The Sc_Hf–Nb_Hf pair in baddeleyite-type HfO2 (in its lowest form at each charge) was studied in DFT-HSE06 (remark: not checked against measurements), where its relaxation volume of the defect with charge -1, electron chemical potential at the VBM equals -0.9 Å^3 and its charge-state -1 relaxation volume, Fermi level pinned to the conduction band edge equals -1.0 Å^3.